DFT results

NaLiMn$_2$Br$_6$ (space group R3, no. 146) was studied in r²SCAN+U+rVV10, where its field gradient Vzz (Na) equals 0.21 ×10²¹ V/m², its field gradient's asymmetry (Na) equals 0.00, its quadrupole coupling size (Na) equals 0.528 MHz, its highest NQR line (Na) equals 0.264 MHz, its field gradient Vzz (Li) equals 0.01 ×10²¹ V/m² and its field gradient's asymmetry (Li) equals 0.00. RbBe$_4$P$_3$ (space group P4/mmm, no. 123) was studied in r²SCAN, where its distance to the next valence band equals 0.00 eV.